First-principles data

We ran DFT (r2SCAN) on Zr3Ni2Si3 [Cmcm] and found that its imaginary part of the dielectric constant due to interband transitions at 0.5 eV is 32, its imaginary part of the dielectric constant due to interband transitions at 0.75 eV is 32, its imaginary part of the dielectric constant due to interband transitions at 1 eV is 28, its imaginary part of the dielectric constant due to interband transitions at 1.25 eV is 26, its imaginary part of the dielectric constant due to interband transitions at 1.5 eV is 23 and its imaginary part of the dielectric constant due to interband transitions at 2 eV is 19.
We ran DFT (r2SCAN) on Cu3GeSe4 [I-42m] and found that its imaginary part of the dielectric constant due to interband transitions at 3 eV is 4.8 and its imaginary part of the dielectric constant due to interband transitions at 5 eV is 7.2.
We ran DFT (r2SCAN) on Rb3Li2ZnF9 [P-3m1] and found that its imaginary part of the dielectric constant due to interband transitions at 0.5 eV is 11, its imaginary part of the dielectric constant due to interband transitions at 0.75 eV is 4.5, its imaginary part of the dielectric constant due to interband transitions at 1 eV is 2.4, its imaginary part of the dielectric constant due to interband transitions at 1.25 eV is 3.5, its imaginary part of the dielectric constant due to interband transitions at 1.5 eV is 0.78 and its imaginary part of the dielectric constant due to interband transitions at 2 eV is 0.06.
We ran DFT (r2SCAN) on Sr2Pd5Ga4 [Fmmm] and found that its imaginary part of the dielectric constant due to interband transitions at 0.5 eV is 79, its imaginary part of the dielectric constant due to interband transitions at 0.75 eV is 69, its imaginary part of the dielectric constant due to interband transitions at 1 eV is 43, its imaginary part of the dielectric constant due to interband transitions at 1.25 eV is 24, its imaginary part of the dielectric constant due to interband transitions at 1.5 eV is 16 and its imaginary part of the dielectric constant due to interband transitions at 2 eV is 12.